First-principles data

At the GW (G₀W₀@PBE) level, cubic calcium stannate shows a computed lowest direct band-gap energy E_dir of 4.467 eV. According to r2SCAN+rVV10, ordered ScIn0.5Ga0.5S3 in Cm (biaxially strained by -2% in the (001) plane) has a conduction-band effective mass of 0.55 m_e. At the EAM (force field) level, AlAgCoTi in P4mm (remark: doubtful: it relaxed to a cell whose proportions differ from the given one's by over 8%) shows a bulk modulus of 108 GPa. At the BKS (force field) level, alpha-quartz silica in P3_121 (+2% axial strain in the [0001] direction) shows a strain energy of 1.592 meV atom⁻¹ and a uniaxial stress σ (positive in tension) of 1.991 GPa.